Relaxed structures from a DFT study of Rh on W's site at the ⟨100⟩ edge dislocation in W (Im-3m)

They can include metastable forms and reference structures, such as a clean host or a free molecule. Learned potentials proposed many of the starting structures, and made any amorphous part.

The defect in the dipole's cell (RhW587), relaxed in PBEsol with the first 380 atoms held:
588
Lattice="33.445 0 0 0.0809 31.2054 2.2307 0 0 8.9226" pbc="T T T"
W 2.45 0.112 2.232
W 15.821 0.064 2.232
W 5.795 0.27 2.232
W 12.425 0.322 2.232
W 9.115 0.389 2.233
W 24.232 1.835 2.231
W 20.968 1.888 2.232
W 27.504 1.912 2.231
W 30.802 2.045 2.232
W 17.658 2.068 2.232
W 0.664 2.185 2.232
W 3.999 2.333 2.232
W 14.274 2.309 2.232
W 7.396 2.539 2.232
W 10.779 2.627 2.232
W 22.636 4.068 2.231
W 25.859 4.076 2.231
W 19.402 4.161 2.232
W 29.096 4.163 2.231
W 16.137 4.323 2.232
W 32.348 4.284 2.231
W 2.171 4.414 2.232
W 12.809 4.541 2.233
W 5.481 4.56 2.232
W 8.957 4.834 2.232
W 21.084 6.326 2.231
W 24.266 6.288 2.231
W 27.449 6.329 2.231
W 17.896 6.437 2.232
W 30.641 6.422 2.231
W 0.392 6.541 2.232
W 14.69 6.59 2.232
W 3.595 6.667 2.232
W 11.393 6.681 2.233
W 6.807 6.814 2.232
W 22.718 8.534 2.231
W 25.854 8.534 2.232
W 19.59 8.608 2.232
W 28.993 8.598 2.231
W 16.487 8.743 2.232
W 32.126 8.707 2.232
W 1.792 8.837 2.232
W 13.454 8.913 2.232
W 4.85 8.987 2.232
W 7.802 9.185 2.233
W 10.563 9.183 2.232
W 21.205 10.814 2.231
W 24.3 10.77 2.231
W 27.401 10.803 2.231
W 18.135 10.932 2.232
W 30.495 10.9 2.231
W 0.12 11.032 2.232
W 15.109 11.109 2.232
W 3.159 11.185 2.232
W 12.132 11.34 2.232
W 6.156 11.366 2.233
W 9.147 11.52 2.232
W 31.969 13.237 2.232
W 1.557 13.392 2.232
W 13.679 13.516 2.232
W 4.576 13.559 2.232
W 7.603 13.698 2.233
W 10.657 13.694 2.232
W 33.437 15.603 2.232
W 3.022 15.76 2.233
W 6.063 15.893 2.233
W 9.124 15.944 2.233
W 12.184 15.875 2.233
W 1.46 17.969 2.232
W 4.512 18.101 2.233
W 7.584 18.179 2.233
W 10.661 18.172 2.233
W 2.935 20.306 2.233
W 6.028 20.403 2.233
W 9.13 20.437 2.233
W 1.303 22.499 2.233
W 4.436 22.608 2.233
W 7.576 22.673 2.232
W 10.712 22.672 2.233
W 2.789 24.784 2.233
W 5.981 24.877 2.233
W 9.164 24.918 2.233
W 1.082 26.922 2.233
W 4.334 27.044 2.233
W 7.571 27.131 2.233
W 10.794 27.138 2.233
W 32.765 29.021 2.232
W 2.628 29.161 2.232
W 5.926 29.295 2.233
W 12.462 29.318 2.232
W 9.198 29.371 2.233
W 30.98 31.095 2.232
W 0.782 0.036 4.463
W 4.119 0.189 4.463
W 14.101 0.205 4.463
W 7.46 0.346 4.463
W 10.766 0.388 4.463
W 22.601 1.844 4.462
W 25.863 1.861 4.462
W 19.317 1.969 4.462
W 29.15 1.976 4.462
W 32.454 2.115 4.462
W 15.971 2.182 4.463
W 2.324 2.257 4.463
W 5.684 2.424 4.463
W 12.457 2.529 4.462
W 9.075 2.605 4.463
W 21.022 4.102 4.462
W 24.245 4.059 4.462
W 27.475 4.113 4.462
W 17.77 4.238 4.462
W 30.719 4.221 4.462
W 0.532 4.348 4.462
W 14.488 4.428 4.463
W 3.808 4.481 4.462
W 7.179 4.674 4.463
W 10.594 4.912 4.462
W 22.674 6.297 4.462
W 25.855 6.3 4.462
W 19.489 6.374 4.462
W 29.042 6.37 4.462
W 16.29 6.512 4.463
W 32.237 6.48 4.462
W 1.988 6.603 4.462
W 5.187 6.731 4.463
W 13.061 6.655 4.463
W 8.479 6.904 4.462
W 24.284 8.525 4.462
W 21.151 8.563 4.462
W 27.423 8.559 4.462
W 30.56 8.65 4.462
W 18.032 8.67 4.462
W 0.24 8.77 4.463
W 14.951 8.826 4.463
W 3.329 8.908 4.463
W 11.968 9.009 4.462
W 6.335 9.067 4.464
W 9.197 9.36 4.463
W 22.75 10.782 4.462
W 25.85 10.777 4.462
W 28.95 10.845 4.462
W 19.666 10.865 4.462
W 16.614 11.014 4.463
W 32.033 10.962 4.462
W 1.644 11.107 4.463
W 13.614 11.212 4.463
W 4.661 11.273 4.463
W 7.637 11.475 4.463
W 10.658 11.481 4.463
W 30.446 13.166 4.462
W 0.043 13.313 4.463
W 15.179 13.408 4.463
W 3.068 13.475 4.463
W 6.085 13.639 4.463
W 12.176 13.619 4.463
W 9.13 13.722 4.463
W 31.923 15.524 4.463
W 1.507 15.683 4.463
W 4.54 15.831 4.463
W 13.7 15.797 4.463
W 7.59 15.933 4.464
W 10.656 15.926 4.463
W 33.387 17.894 4.463
W 2.984 18.04 4.463
W 12.194 18.133 4.463
W 6.046 18.15 4.464
W 9.123 18.187 4.464
W 1.396 20.244 4.463
W 4.48 20.361 4.463
W 7.579 20.429 4.463
W 10.68 20.424 4.464
W 2.869 22.557 4.463
W 6.007 22.647 4.463
W 9.146 22.681 4.463
W 1.193 24.726 4.463
W 4.387 24.836 4.464
W 7.574 24.906 4.463
W 10.756 24.91 4.463
W 32.898 26.858 4.463
W 2.711 26.986 4.463
W 5.955 27.093 4.463
W 9.185 27.148 4.463
W 12.408 27.104 4.463
W 0.975 29.091 4.463
W 4.28 29.231 4.463
W 14.113 29.237 4.463
W 7.566 29.345 4.463
W 10.829 29.363 4.463
W 29.31 31.017 4.463
W 32.647 31.17 4.463
W 2.45 0.112 6.693
W 15.821 0.064 6.694
W 5.795 0.27 6.694
W 12.425 0.322 6.694
W 9.115 0.389 6.694
W 24.232 1.835 6.693
W 20.968 1.888 6.693
W 27.504 1.912 6.693
W 30.802 2.045 6.693
W 17.658 2.068 6.693
W 0.664 2.185 6.693
W 3.999 2.333 6.693
W 14.274 2.309 6.694
W 7.396 2.539 6.694
W 10.779 2.627 6.694
W 22.636 4.068 6.693
W 25.859 4.076 6.693
W 19.402 4.161 6.693
W 29.096 4.163 6.693
W 16.137 4.323 6.693
W 32.348 4.284 6.693
W 2.171 4.414 6.693
W 12.809 4.541 6.694
W 5.481 4.56 6.694
W 8.957 4.834 6.694
W 21.084 6.326 6.693
W 24.266 6.288 6.693
W 27.449 6.329 6.693
W 17.896 6.437 6.693
W 30.641 6.422 6.693
W 0.392 6.541 6.693
W 14.69 6.59 6.693
W 3.595 6.667 6.693
W 11.393 6.681 6.694
W 6.807 6.814 6.693
W 22.718 8.534 6.693
W 25.854 8.534 6.693
W 19.59 8.608 6.693
W 28.993 8.598 6.693
W 16.487 8.743 6.693
W 32.126 8.707 6.693
W 1.792 8.837 6.693
W 13.454 8.913 6.693
W 4.85 8.987 6.694
W 7.802 9.185 6.694
W 10.563 9.183 6.694
W 21.205 10.814 6.693
W 24.3 10.77 6.692
W 27.401 10.803 6.693
W 18.135 10.932 6.693
W 30.495 10.9 6.693
W 0.12 11.032 6.693
W 15.109 11.109 6.693
W 3.159 11.185 6.693
W 12.132 11.34 6.693
W 6.156 11.366 6.694
W 9.147 11.52 6.694
W 31.969 13.237 6.693
W 1.557 13.392 6.693
W 13.679 13.516 6.694
W 4.576 13.559 6.694
W 7.603 13.698 6.694
W 10.657 13.694 6.694
W 33.437 15.603 6.694
W 3.022 15.76 6.694
W 6.063 15.893 6.694
W 9.124 15.944 6.694
W 12.184 15.875 6.694
W 1.46 17.969 6.694
W 4.512 18.101 6.694
W 7.584 18.179 6.694
W 10.661 18.172 6.694
W 2.935 20.306 6.694
W 6.028 20.403 6.694
W 9.13 20.437 6.694
W 1.303 22.499 6.694
W 4.436 22.608 6.694
W 7.576 22.673 6.694
W 10.712 22.672 6.694
W 2.789 24.784 6.694
W 5.981 24.877 6.694
W 9.164 24.918 6.694
W 1.082 26.922 6.694
W 4.334 27.044 6.694
W 7.571 27.131 6.694
W 10.794 27.138 6.694
W 32.765 29.021 6.693
W 2.628 29.161 6.694
W 5.926 29.295 6.694
W 12.462 29.318 6.694
W 9.198 29.371 6.694
W 30.98 31.095 6.693
W 0.782 0.036 8.924
W 4.119 0.189 8.924
W 14.101 0.205 8.925
W 7.46 0.346 8.925
W 10.766 0.388 8.925
W 22.601 1.844 8.924
W 25.863 1.861 8.924
W 19.317 1.969 8.924
W 29.15 1.976 8.924
W 32.454 2.115 8.924
W 15.971 2.182 8.924
W 2.324 2.257 8.924
W 5.684 2.424 8.925
W 12.457 2.529 8.924
W 9.075 2.605 8.925
W 21.022 4.102 8.924
W 24.245 4.059 8.924
W 27.475 4.113 8.924
W 17.77 4.238 8.924
W 30.719 4.221 8.924
W 0.532 4.348 8.924
W 14.488 4.428 8.925
W 3.808 4.481 8.924
W 7.179 4.674 8.924
W 10.594 4.912 8.924
W 22.674 6.297 8.924
W 25.855 6.3 8.924
W 19.489 6.374 8.924
W 29.042 6.37 8.923
W 16.29 6.512 8.924
W 32.237 6.48 8.924
W 1.988 6.603 8.924
W 5.187 6.731 8.925
W 13.061 6.655 8.925
W 8.479 6.904 8.924
W 24.284 8.525 8.924
W 21.151 8.563 8.924
W 27.423 8.559 8.924
W 30.56 8.65 8.924
W 18.032 8.67 8.924
W 0.24 8.77 8.924
W 14.951 8.826 8.924
W 3.329 8.908 8.924
W 11.968 9.009 8.924
W 6.335 9.067 8.925
W 9.196 9.36 8.925
W 22.75 10.782 8.924
W 25.85 10.777 8.924
W 28.95 10.845 8.924
W 19.666 10.865 8.924
W 16.614 11.014 8.925
W 32.033 10.962 8.924
W 1.644 11.107 8.925
W 13.614 11.212 8.924
W 4.661 11.273 8.925
W 7.637 11.475 8.925
W 10.658 11.481 8.925
W 30.446 13.166 8.924
W 0.043 13.313 8.925
W 15.179 13.408 8.924
W 3.068 13.475 8.924
W 6.085 13.639 8.925
W 12.176 13.619 8.925
W 9.13 13.722 8.925
W 31.923 15.524 8.924
W 1.507 15.683 8.924
W 4.54 15.831 8.924
W 13.7 15.797 8.924
W 7.59 15.933 8.924
W 10.656 15.926 8.924
W 33.387 17.894 8.923
W 2.984 18.04 8.924
W 12.194 18.133 8.924
W 6.046 18.15 8.924
W 9.123 18.187 8.924
W 1.396 20.244 8.924
W 4.48 20.361 8.924
W 7.579 20.429 8.924
W 10.68 20.424 8.924
W 2.869 22.557 8.924
W 6.007 22.647 8.924
W 9.146 22.681 8.924
W 1.193 24.726 8.924
W 4.387 24.836 8.924
W 7.574 24.906 8.924
W 10.756 24.91 8.924
W 32.898 26.858 8.924
W 2.711 26.986 8.924
W 5.955 27.093 8.924
W 9.185 27.148 8.924
W 12.408 27.104 8.924
W 0.975 29.091 8.924
W 4.28 29.231 8.924
W 14.113 29.237 8.924
W 7.566 29.345 8.924
W 10.829 29.363 8.924
W 29.31 31.017 8.923
W 32.647 31.17 8.924
W 22.77 13.035 2.231
W 25.847 13.029 2.231
W 19.71 13.132 2.232
W 28.917 13.108 2.231
W 16.682 13.304 2.232
W 21.246 15.328 2.231
W 24.307 15.265 2.231
W 27.367 15.319 2.231
W 18.219 15.501 2.232
W 30.406 15.451 2.232
W 15.21 15.703 2.232
W 22.774 17.506 2.231
W 25.825 17.514 2.231
W 19.745 17.678 2.232
W 28.847 17.656 2.232
W 31.869 17.817 2.232
W 16.746 17.901 2.232
W 13.72 18.073 2.232
W 24.272 19.696 2.232
W 21.291 19.836 2.232
W 27.248 19.864 2.231
W 30.258 20.026 2.232
W 18.326 20.1 2.232
W 33.305 20.175 2.232
W 15.297 20.277 2.232
W 12.225 20.393 2.232
Rh 22.779 21.966 2.231
W 25.539 22.054 2.231
W 28.546 22.225 2.232
W 20.024 22.288 2.232
W 31.627 22.37 2.232
W 16.961 22.462 2.232
W 13.844 22.599 2.232
W 26.617 24.393 2.232
W 22.114 24.498 2.231
W 29.834 24.537 2.232
W 18.753 24.61 2.232
W 33.037 24.664 2.232
W 15.539 24.767 2.232
W 12.347 24.881 2.232
W 24.507 26.372 2.232
W 20.659 26.633 2.231
W 27.955 26.645 2.232
W 31.26 26.791 2.232
W 17.304 26.877 2.232
W 14.031 27.044 2.232
W 22.664 28.571 2.231
W 26.042 28.675 2.232
W 19.17 28.886 2.232
W 29.434 28.875 2.232
W 15.776 29.136 2.232
W 24.316 30.817 2.231
W 21.008 30.88 2.232
W 27.636 30.939 2.232
W 17.613 31.138 2.232
W 24.308 13.02 4.462
W 21.237 13.072 4.462
W 27.384 13.06 4.462
W 18.192 13.211 4.462
W 22.775 15.281 4.463
W 25.84 15.277 4.462
W 19.729 15.404 4.462
W 28.888 15.38 4.462
W 16.714 15.602 4.463
W 24.298 17.494 4.461
W 21.253 17.582 4.462
W 27.337 17.581 4.461
W 30.357 17.737 4.462
W 18.251 17.799 4.463
W 15.238 17.996 4.462
W 22.765 19.723 4.456
W 25.771 19.759 4.461
W 28.754 19.942 4.46
W 19.822 19.994 4.457
W 31.779 20.101 4.462
W 16.818 20.192 4.46
W 13.765 20.342 4.463
W 24.186 21.886 4.454
W 21.458 22.202 4.504
W 27.063 22.15 4.459
W 30.09 22.299 4.463
W 18.488 22.38 4.462
W 33.186 22.436 4.462
W 15.403 22.537 4.464
W 12.28 22.644 4.462
W 24.989 24.308 4.485
W 20.391 24.547 4.457
W 28.246 24.475 4.46
W 31.442 24.601 4.463
W 17.147 24.692 4.46
W 13.943 24.833 4.462
W 22.881 26.256 4.45
W 26.271 26.541 4.464
W 29.626 26.726 4.462
W 18.947 26.774 4.46
W 15.664 26.967 4.462
W 24.363 28.599 4.461
W 20.979 28.663 4.458
W 27.754 28.787 4.461
W 17.463 29.021 4.461
W 31.108 28.951 4.462
W 22.664 30.814 4.462
W 25.971 30.864 4.463
W 19.332 30.999 4.462
W 22.77 13.034 6.693
W 25.847 13.029 6.693
W 19.71 13.132 6.693
W 28.917 13.107 6.693
W 16.683 13.303 6.693
W 21.247 15.33 6.693
W 24.306 15.266 6.693
W 27.365 15.321 6.692
W 30.406 15.45 6.693
W 18.219 15.503 6.693
W 15.209 15.702 6.693
W 22.774 17.518 6.693
W 25.823 17.52 6.692
W 19.75 17.685 6.693
W 28.847 17.656 6.693
W 31.869 17.817 6.693
W 16.745 17.9 6.693
W 13.719 18.073 6.693
W 24.277 19.704 6.693
W 21.29 19.855 6.693
W 27.259 19.854 6.692
W 30.262 20.024 6.693
W 18.321 20.093 6.693
W 33.306 20.174 6.693
W 15.296 20.274 6.693
W 12.225 20.393 6.694
W 22.852 21.989 6.693
W 25.616 22.044 6.692
W 28.575 22.221 6.693
W 19.957 22.29 6.693
W 31.635 22.368 6.693
W 16.937 22.462 6.693
W 13.839 22.599 6.694
W 26.636 24.401 6.693
W 22.059 24.522 6.691
W 29.836 24.539 6.694
W 18.742 24.618 6.693
W 33.037 24.664 6.693
W 15.538 24.769 6.693
W 12.347 24.88 6.694
W 24.489 26.38 6.693
W 20.633 26.657 6.693
W 27.961 26.652 6.693
W 31.261 26.792 6.693
W 17.296 26.882 6.693
W 14.029 27.045 6.693
W 22.658 28.57 6.693
W 26.042 28.673 6.693
W 19.158 28.893 6.693
W 29.436 28.876 6.693
W 15.774 29.136 6.693
W 24.315 30.816 6.693
W 21.008 30.877 6.693
W 27.636 30.938 6.693
W 17.61 31.14 6.693
W 24.308 13.021 8.923
W 21.237 13.073 8.924
W 27.384 13.06 8.923
W 18.192 13.211 8.924
W 22.775 15.281 8.923
W 25.84 15.278 8.923
W 19.728 15.405 8.923
W 28.888 15.381 8.923
W 16.714 15.602 8.923
W 24.298 17.494 8.924
W 21.253 17.582 8.924
W 27.337 17.581 8.923
W 30.357 17.737 8.924
W 18.251 17.799 8.923
W 15.238 17.996 8.924
W 22.765 19.723 8.93
W 25.771 19.759 8.925
W 28.754 19.942 8.926
W 19.821 19.993 8.929
W 31.779 20.101 8.924
W 16.818 20.192 8.926
W 13.765 20.342 8.924
W 24.186 21.885 8.931
W 21.457 22.203 8.883
W 27.063 22.151 8.926
W 30.09 22.299 8.923
W 18.488 22.38 8.925
W 33.186 22.436 8.925
W 15.403 22.537 8.924
W 12.28 22.644 8.925
W 24.989 24.308 8.903
W 20.391 24.547 8.929
W 28.246 24.475 8.925
W 31.442 24.601 8.924
W 17.146 24.692 8.926
W 13.943 24.833 8.924
W 22.881 26.255 8.938
W 26.271 26.541 8.923
W 29.626 26.726 8.925
W 18.947 26.774 8.926
W 15.664 26.967 8.925
W 24.363 28.599 8.924
W 20.979 28.663 8.929
W 27.754 28.787 8.925
W 17.463 29.021 8.925
W 31.108 28.951 8.924
W 22.664 30.814 8.923
W 25.971 30.864 8.923
W 19.331 30.999 8.924
